DFT results

1. breaking of the Ge-O bond in a cluster model of GeO₂, Ge(OH)₃-OGeH₃, on reaction with H₃PO₄ in the aqueous phase, associative pathway, 3 additional explicit waters, etchant concentration 1 mol/L: ωB97M-V/SMD//B3LYP-D4 (remark: this method missed its lab check) electronic energy of the product complex relative to the separated reactants -51.9 kJ/mol
2. breaking of the Si-Ge bond in a cluster model of SiGe, SiH(GeH₃)(SiH₃)-GeH₃, on reaction with HF in the aqueous phase, associative pathway, 3 additional explicit waters, etchant concentration 1 mol/L: ωB97M-V/SMD//B3LYP-D4 (remark: this method missed its lab check) electronic energy of the product complex relative to the separated reactants -69.2 kJ/mol
3. ethylenediamine-promoted hydrolytic cleavage of the Si–N bond of Si(OH)₃-NH₂ (a cluster representing silicon nitride) in water, associative pathway, 3 additional explicit waters, etchant concentration 1 mol/L: ωB97M-V/SMD//B3LYP-D4 (remark: this method missed its lab check) electronic energy of the product complex relative to the separated reactants -98.8 kJ/mol
4. breaking of the In-Sb bond in a cluster model of InSb, InCl₂(H₂O)-SbH₂, on reaction with HBr in the aqueous phase, via initial addition of the incoming ligand to the metal, 1 M etchant as a preformed complex, 3 added explicit waters: ωB97M-V/SMD//B3LYP-D4 (remark: this method missed its lab check; includes the metal's uptake of water; the metal may hold too few waters) electronic energy of the product complex relative to the separated reactants -47.5 kJ/mol
5. SiHF₂-SiH₃ + HO₂⁻ reaction in water (Si–Si bond oxidation, silicon cluster model), extra explicit H2O: 3, etchant: 1 mol/L, reaction type: multistep oxidation: ωB97M-V/SMD//B3LYP-D4 (remark: this method missed its lab check) electronic energy of the product complex relative to the separated reactants -676.2 kJ/mol
6. breaking of the Si-O bond in a cluster model of SiO₂, SiF₃-OSiH₃, on reaction with H₂SO₄ in the aqueous phase, 3 additional explicit water molecules, 1 M preassociated etchant, associative pathway: ωB97M-V/SMD//B3LYP-D4 (remark: this method missed its lab check) electronic energy of the product complex relative to the separated reactants -11.2 kJ/mol
7. Si–N bond rupture upon H₃PO₄ attack on the silicon nitride model compound Si(NH₂)₂F-NHSiH₃ in aqueous media, associative pathway, 4 additional explicit waters, etchant concentration 1 mol/L: ωB97M-V/SMD//B3LYP-D4 (remark: this method missed its lab check) electronic energy of the product complex relative to the separated reactants -170.7 kJ/mol
8. the aqueous cleavage of the Ge-H bond of Ge(OH)3-H by OH⁻, 3 further explicit waters, etchant at 1 mol/L, associative path: ωB97M-V/SMD//B3LYP-D4 (remark: this method missed its lab check) electronic energy of the product complex relative to the separated reactants -62.7 kJ/mol
9. the aqueous cleavage of the Si-Si bond of SiH2(OH)-Si(SiH3)(GeH3)2 (a cluster model of SiGe) by HF, 3 further explicit waters, etchant at 1 mol/L, associative path: ωB97M-V/SMD//B3LYP-D4 (remark: this method missed its lab check) electronic energy of the product complex relative to the separated reactants -141.0 kJ/mol
10. rupture of the Si–N linkage of the Si(NH₂)₂-NH moiety in a ring-shaped silicon nitride model cluster, Si(NH₂)₂NH(SiH₂NH), by H₃PO₄ in water, associative pathway, 3 additional explicit waters, etchant concentration 1 mol/L: ωB97M-V/SMD//B3LYP-D4 (remark: this method missed its lab check) electronic energy of the product complex relative to the separated reactants -252.0 kJ/mol
11. SiO₂ etching in water (cluster Si(OH)₃-OSiH₃, Si-O bond broken by 2 HF), 3 additional explicit water molecules, 1 M preassociated etchant, associative pathway: ωB97M-V/SMD//B3LYP-D4 (remark: this method missed its lab check) electronic energy of the product complex relative to the separated reactants -48.4 kJ/mol
12. rupture of the Si–O bond in the Si(OH)₂-O moiety of the Si(OH)₂O(SiH₂O)₂ ring (a cluster mimicking strained SiO₂) by H₃PO₄ in aqueous medium, associative pathway, 3 additional explicit waters, etchant concentration 1 mol/L: ωB97M-V/SMD//B3LYP-D4 (remark: this method missed its lab check) electronic energy of the product complex relative to the separated reactants -57.6 kJ/mol
13. aqueous cleavage of the Si-Si bond of Si(OH)-Si under the dimer of a nine-atom cage cut from Si(100) and capped with H (a cluster model of silicon) by HF, associative pathway, 3 additional explicit waters, etchant concentration 1 mol/L: ωB97M-V/SMD//B3LYP-D4 (remark: this method missed its lab check) electronic energy of the product complex relative to the separated reactants -134.3 kJ/mol
14. the aqueous cleavage of the Si-Cl bond of SiCl2(OH)-Cl by acid hydrolysis with H3O⁺, 3 further explicit waters, etchant at 1 mol/L, associative path: ωB97M-V/SMD//B3LYP-D4 (remark: this method missed its lab check; probably too high, as the hydronium must stay beside the bond) electronic energy of the product complex relative to the separated reactants -43.6 kJ/mol
15. the aqueous cleavage of the Si-O bond of Si(OSiH3)2F-OSiH3 (a cluster model of SiO2) by water (helped by F⁻), 3 further explicit waters, etchant at 1 mol/L, associative path: ωB97M-V/SMD//B3LYP-D4 (remark: this method missed its lab check) electronic energy of the product complex relative to the separated reactants -45.0 kJ/mol
16. breaking of the Si-O bond in a cluster model of SiO₂, Si(OSiH₃)₂F-OSiH₃, on reaction with H₃PO₄ in the aqueous phase, associative pathway, 3 additional explicit waters, etchant concentration 1 mol/L: ωB97M-V/SMD//B3LYP-D4 (remark: this method missed its lab check) electronic energy of the product complex relative to the separated reactants -32.5 kJ/mol
17. HF-induced splitting of Si(OH)₃-OSi(OH)F₂ (SiO₂ model cluster) at its Si–O bond with H₃O⁺ as co-reactant under aqueous conditions, 3 additional explicit water molecules, 1 M preassociated etchant, associative pathway: ωB97M-V/SMD//B3LYP-D4 (remark: this method missed its lab check) electronic energy of the product complex relative to the separated reactants -66.1 kJ/mol
18. the aqueous cleavage of the Si-N bond of Si(NH2)3-NHSiH3 (a cluster model of silicon nitride) by HO2⁻ (keeping its O-O bond), 3 further explicit waters, etchant at 1 mol/L, associative path: ωB97M-V/SMD//B3LYP-D4 (remark: this method missed its lab check) electronic energy of the product complex relative to the separated reactants -59.4 kJ/mol
19. breaking of the Al-Sb bond in a cluster model of AlSb, Al(OH)₂(H₂O)-SbH₂, on reaction with HBr in the aqueous phase, via initial addition of the incoming ligand to the metal, 1 M etchant as a preformed complex, 3 added explicit waters: ωB97M-V/SMD//B3LYP-D4 (remark: this method missed its lab check; includes the metal's uptake of water; the metal may hold too few waters) electronic energy of the product complex relative to the separated reactants -123.5 kJ/mol
20. the aqueous cleavage of the In-O bond of In(OH)2(H2O)-OSn(OH)3 (a cluster model of an oxide of In, Ga, Zn or Sn, such as IGZO or ITO) by H2O2 (keeping its O-O bond), 3 further explicit waters, etchant at 1 mol/L, a path on which the metal first binds the new group: ωB97M-V/SMD//B3LYP-D4 (remark: this method missed its lab check; includes the metal's uptake of water; the metal may hold too few waters; forms with a further bridge, which can be much lower, were left out) electronic energy of the product complex relative to the separated reactants -128.4 kJ/mol
21. breaking of the W-O bond in a cluster model of WO₃, WO₂(OH)-OWO₂OH, on reaction with Cl⁻ in the aqueous phase, 3 additional explicit water molecules, 1 M etchant, pathway in which the metal first binds the incoming group: ωB97M-V/SMD//B3LYP-D4 (remark: this method missed its lab check; includes the metal's uptake of water; the metal may hold too few waters; forms with a further bridge, which can be much lower, were left out) electronic energy of the product complex relative to the separated reactants -68.6 kJ/mol
22. aqueous-phase reaction of H₃PO₄ with SiH(OH)₂–OSiH₃ (hydrogen silsesquioxane cluster model) that breaks the Si–O bond, associative pathway, 3 additional explicit waters, etchant concentration 1 mol/L: ωB97M-V/SMD//B3LYP-D4 (remark: this method missed its lab check) electronic energy of the product complex relative to the separated reactants -38.5 kJ/mol
23. aqueous Si-N bond scission in Si(NHSiH₃)₃-NH₂ (a cluster representing silicon nitride) by HF in the presence of H₃O⁺, 3 additional explicit water molecules, 1 M preassociated etchant, associative pathway: ωB97M-V/SMD//B3LYP-D4 (remark: this method missed its lab check) electronic energy of the product complex relative to the separated reactants -177.9 kJ/mol
24. the aqueous cleavage of the Si-Si bond of Si(OSiH3)(SiH3)(OH)-SiH3 (a cluster model of silicon with oxygen) by HF2⁻, 3 further explicit waters, etchant at 1 mol/L, associative path: ωB97M-V/SMD//B3LYP-D4 (remark: this method missed its lab check) electronic energy of the product complex relative to the separated reactants -186.3 kJ/mol